Simulation summary

H at an interstitial site near the interface between (001)-oriented silicon and its SiO<sub>2</sub> overlayer in model 2, 1.9 Å into the Si from interface 2, bonded to 2 Si at charge +1, bonded to 1 Si at charge -1 | HSE06 hybrid DFT (remark: one site in one model; this method missed its lab check) | isotropic Si-29 hyperfine coupling of the atom with the most spin (charge state 0): -223.7 MHz